First-principles data

At the DFT-r2SCAN level, the (110) face of monoclinic B2 La4 N5 in No. 12 shows an E_vac − EF of 2.07 eV.